LaScPd₂Si₂ in P-3m1, trigonal was studied in DFT (r2SCAN), where its field gradient Vzz (Si) equals 3.17 ×10²¹ V/m² and its field gradient's asymmetry (Si) equals 0.00. Cs₂Ba₂NpO₆ in C2/m, monoclinic was studied in r2SCAN+U, where its field gradient Vzz (Cs) equals -15.5 ×10²¹ V/m², its field gradient's asymmetry (Cs) equals 0.17, its quadrupole coupling size (Cs) equals 1.28 MHz, its highest NQR line (Cs) equals 0.275 MHz, its field gradient Vzz (Ba) equals 18.0 ×10²¹ V/m² and its field gradient's asymmetry (Ba) equals 0.40. MgCu₅Al₇ in Imm2, orthorhombic was studied in DFT (r2SCAN), where its field gradient Vzz (Mg) equals -0.19 ×10²¹ V/m², its field gradient's asymmetry (Mg) equals 0.04, its quadrupole coupling size (Mg) equals 0.891 MHz and its highest NQR line (Mg) equals 0.267 MHz. Within r2SCAN+rVV10, C₆H₁₂FeN₈O₈ in P-1, triclinic is found to have a field gradient Vzz (Fe) of 4.96 ×10²¹ V/m² and a field gradient's asymmetry (Fe) of 0.29.